At the PW91 level, Li2AsPSe4 (P1) shows an average electron effective mass of 0.34 m_e.
At the DFT (PBEsol) level, ScInAlGaO6 (R3) shows an average electron effective mass of 0.33 m_e.
According to DFT-LDA, KRbSn₂O₃ (No. 166) has an average electron effective mass of 0.23 m_e.
At the r2SCAN meta-GGA level, ordered ZnS₀.₆Se₀.₂Te₀.₂ (No. 44) shows an average electron effective mass of 0.16 m_e.
According to PBE+D3(BJ), Al6Ga2Te2Se3S3 (P3m1) has an average electron effective mass of 0.57 m_e.
At the DFT-LDA level, Mg4H2O5 (P-3m1) shows an average electron effective mass of 0.40 m_e.
According to PBE+D3(BJ), a nanosheet of HfSn₄S₁₀ (No. 12) (1 layer) (remark: doubtful: the k-mesh, or the interpolation on it, may be too coarse) has an average electron effective mass of 0.76 m_e.
According to DFT (PBEsol), MgZnSi2O6 (Cm) has an average electron effective mass of 0.36 m_e.
At the DFT (PBE) level, MgZnHf2O6 (R3) shows an average electron effective mass of 0.45 m_e.
At the DFT (PBE) level, ordered Cd₀.₈Zn₀.₂S₀.₆Se₀.₄ (No. 8) shows an average electron effective mass of 0.10 m_e.
At the DFT (PBEsol) level, VSn₃O₈ (No. 71) (remark: doubtful) shows an average electron effective mass of 3.82 m_e.
At the r2SCAN meta-GGA level, CdBi₂O₆ (No. 31) shows an average electron effective mass of 0.38 m_e.